Calculated properties

At the r2SCAN meta-GGA level, Y2NiP in P21/m shows a principal component of the electric field gradient at the nickel site of 4.29 ×10²¹ V/m², an electric field gradient asymmetry η at the nickel nucleus of 0.03, an abs(CQ) for Ni of 16.8 MHz, a highest Ni NQR frequency of 8.40 MHz, a principal component of the electric field gradient at the phosphorus site of 0.83 ×10²¹ V/m² and an electric field gradient asymmetry η at the phosphorus nucleus of 0.60.
According to r2SCAN meta-GGA, Sc4Pd5Pt in C2/m has a principal component of the electric field gradient at the platinum site of -26.6 ×10²¹ V/m² and an electric field gradient asymmetry η at the platinum nucleus of 0.89.
At the r2SCAN+rVV10 level, LiPb2SbTe4 in No. 10 shows a principal component of the electric field gradient at the lithium site of 0.01 ×10²¹ V/m², an abs(CQ) for Li of 0.0093 MHz and a highest Li NQR frequency of 0.0047 MHz.
According to r2SCAN+U, LiNiIrF6 in No. 102 has a principal component of the electric field gradient at the iridium site of 6.56 ×10²¹ V/m², an electric field gradient asymmetry η at the iridium nucleus of 0.56, an abs(CQ) for Ir of 129 MHz and a highest Ir NQR frequency of 68.0 MHz.
At the r2SCAN meta-GGA level, PuPd6Au in No. 123 shows a principal component of the electric field gradient at the gold site of 1.13 ×10²¹ V/m², an electric field gradient asymmetry η at the gold nucleus of 0.00, an abs(CQ) for Au of 14.9 MHz and a highest Au NQR frequency of 7.46 MHz.
According to r2SCAN meta-GGA, TaVIr2 in No. 123 has a principal component of the electric field gradient at the tantalum site of -1.41 ×10²¹ V/m², an electric field gradient asymmetry η at the tantalum nucleus of 0.02, an abs(CQ) for Ta of 108 MHz and a highest Ta NQR frequency of 23.1 MHz.
At the r2SCAN meta-GGA level, Zr2PtAuAl2 in No. 187 shows a principal component of the electric field gradient at the platinum site of 21.9 ×10²¹ V/m² and an electric field gradient asymmetry η at the platinum nucleus of 0.00.
At the r2SCAN meta-GGA level, NaHg2AcF8 in No. 10 shows a principal component of the electric field gradient at the mercury site of -12.0 ×10²¹ V/m² and an electric field gradient asymmetry η at the mercury nucleus of 0.33.
According to r2SCAN meta-GGA, Hf2ZrIrN in No. 63 has a principal component of the electric field gradient at the iridium site of 39.3 ×10²¹ V/m², an electric field gradient asymmetry η at the iridium nucleus of 0.50, an abs(CQ) for Ir of 776 MHz and a highest Ir NQR frequency of 404 MHz.
At the r2SCAN+rVV10 level, Ba3SrIr in No. 9 shows a principal component of the electric field gradient at the strontium site of -4.12 ×10²¹ V/m², an electric field gradient asymmetry η at the strontium nucleus of 0.11, an abs(CQ) for Sr of 30.4 MHz, a highest Sr NQR frequency of 5.06 MHz, a principal component of the electric field gradient at the iridium site of -6.39 ×10²¹ V/m² and an electric field gradient asymmetry η at the iridium nucleus of 0.70.
According to r2SCAN meta-GGA, NaAuS4O14 in No. 14 has a principal component of the electric field gradient at the gold site of -8.99 ×10²¹ V/m² and an electric field gradient asymmetry η at the gold nucleus of 0.45.
According to r2SCAN meta-GGA, Hg2VO3(PO4) in No. 8 has a principal component of the electric field gradient at the mercury site of 19.5 ×10²¹ V/m², an electric field gradient asymmetry η at the mercury nucleus of 0.51, an abs(CQ) for Hg of 182 MHz and a highest Hg NQR frequency of 94.9 MHz.
According to r2SCAN meta-GGA, Y2CoPt3Al4 in No. 115 has a principal component of the electric field gradient at the cobalt site of 0.82 ×10²¹ V/m², an abs(CQ) for Co of 8.38 MHz and a highest Co NQR frequency of 1.79 MHz.
According to r2SCAN meta-GGA, Sc5Ni4Au in No. 123 has a principal component of the electric field gradient at the gold site of -6.54 ×10²¹ V/m², an electric field gradient asymmetry η at the gold nucleus of 0.00, an abs(CQ) for Au of 86.5 MHz and a highest Au NQR frequency of 43.3 MHz.
According to r2SCAN meta-GGA, Sr2Ir3AuGa4 in No. 115 has a principal component of the electric field gradient at the gold site of 25.1 ×10²¹ V/m² and an electric field gradient asymmetry η at the gold nucleus of 0.00.
At the r2SCAN meta-GGA level, CaAu(SeO3)2 in No. 15 shows a principal component of the electric field gradient at the gold site of 20.0 ×10²¹ V/m² and an electric field gradient asymmetry η at the gold nucleus of 0.51.
At the r2SCAN meta-GGA level, La3CuAu in No. 63 shows a principal component of the electric field gradient at the gold site of -1.78 ×10²¹ V/m² and an electric field gradient asymmetry η at the gold nucleus of 0.17.
At the r2SCAN meta-GGA level, Ca5Au2 in No. 15 shows a principal component of the electric field gradient at the gold site of 9.85 ×10²¹ V/m², an electric field gradient asymmetry η at the gold nucleus of 0.56, an abs(CQ) for Au of 130 MHz and a highest Au NQR frequency of 68.5 MHz.
At the r2SCAN meta-GGA level, BaCaAuZn in Amm2 shows a principal component of the electric field gradient at the gold site of -17.4 ×10²¹ V/m², an electric field gradient asymmetry η at the gold nucleus of 0.06, an abs(CQ) for Au of 231 MHz and a highest Au NQR frequency of 115 MHz.
According to r2SCAN meta-GGA, Pt2Ag2Au3 in No. 12 has a principal component of the electric field gradient at the platinum site of -1.72 ×10²¹ V/m² and an electric field gradient asymmetry η at the platinum nucleus of 0.36.
At the r2SCAN+rVV10 level, Sr4Au2Bi5 in No. 10 shows a principal component of the electric field gradient at the gold site of 39.3 ×10²¹ V/m², an electric field gradient asymmetry η at the gold nucleus of 0.54, an abs(CQ) for Au of 519 MHz and a highest Au NQR frequency of 272 MHz.
According to r2SCAN meta-GGA, YbMgAu in Pnma has a principal component of the electric field gradient at the gold site of 14.5 ×10²¹ V/m² and an electric field gradient asymmetry η at the gold nucleus of 0.90.
According to r2SCAN meta-GGA, Sc4RhPt2Zn in No. 166 has a principal component of the electric field gradient at the platinum site of -0.38 ×10²¹ V/m² and an electric field gradient asymmetry η at the platinum nucleus of 0.00.
According to r2SCAN meta-GGA, YPdAu2 in Pmmn has a principal component of the electric field gradient at the gold site of -9.13 ×10²¹ V/m², an electric field gradient asymmetry η at the gold nucleus of 0.06, an abs(CQ) for Au of 121 MHz and a highest Au NQR frequency of 60.4 MHz.